Calculated properties

We ran r2SCAN meta-GGA on the (001) surface of CrB-type calcium monosilicide (9.7 Å film) (remark: doubtful) and found that its electronic DOS in a window of about ±0.2 eV centered on the Fermi energy is 0.211 states/eV per atom.
When C substituting for B (site 3 of 3) in hP12-tungsten diboride (1 in 32) is calculated with DFT (PBEsol), the substitutional energy is 2.94 eV.